Calculated properties

## BiMn2O6Sb (R3), FM
DFT-PBEsol results
largest local spin magnetic moment μ_spin: 3.666 Bohr magnetons

## MgCdGe2O4 (P4mm)
rev-vdW-DF2 results
average electron effective mass: 0.72 m0

## CoPt2Si6 (I4/mmm)
SCAN results
density of electronic states g(E) within roughly 0.2 eV on either side of the Fermi level: 0.160 states/eV per atom

## As6GaIn5 (Cm), +3.6% biaxial strain parallel to (001)
DFT-PBE results
strain energy: 22.71 meV/atom
direction-averaged in-plane stress σip (positive for tension): 3.362 GPa

## cadmium(II) iodide, two-dimensional crystal, biaxial in-plane strain ε = +1.5%
PET-OMat-S (machine-learned potential) results
remark: without LO-TO splitting
highest phonon wavenumber at q = 0 (without LO–TO splitting): 132 cm-1

## As3In4Sb (P-43m)
PBE+D3(BJ) results
theoretical Eg: 0.00 eV

## BaCaO8W2 (I-4), -1.5% biaxial strain parallel to (001)
DFT (LDA) results
strain energy: 3.051 meV/atom
direction-averaged in-plane stress σip (positive for tension): -2.370 GPa

## AgWO3 (Pm-3m)
MACE-MPA-0 (machine-learned potential) results
V/N: 12.9 Å³ per atom

## Ba2ZrSnO6 (Fm-3m), +3.6% shear strain between [001] and [110]
DFT (r2SCAN) results
remark: doubtful
average electron effective mass: 0.46 m0

## Zn4Te3S (Cm), P1 order with 46% unlike pairs
LAK results
remark: doubtful: it includes the strain energy of another functional's geometry
relative energy E_rel (reference: Cm ordering): -10.16 meV/atom

## lithium chloride (P63mc), uniaxial [0001] strain of +1.6%, laterally clamped
GW (G₀W₀@LDA) results
theoretical Eg: 8.80 eV
expt.: unstrained LiCl (NaCl structure, Fm-3m): band gap = 9.4 eV

## Sc2AlN3 (I4/mmm), +3% uniaxial strain along [110]
DFT-PBE results
strain energy: 8.056 meV/atom
uniaxial tensile stress (negative in compression): 7.856 GPa